PBE0@PBE predicts that TlPbI₂Br (P4/mmm) (at 3 GPa) has a theoretical band gap of 1.8 eV. mBJ predicts that LiNbO3-type magnesium titanate has a theoretical band gap of 4.3 eV. Measurements on MgTiO3 (geikielite, R-3) find a band gap of 3.7 eV.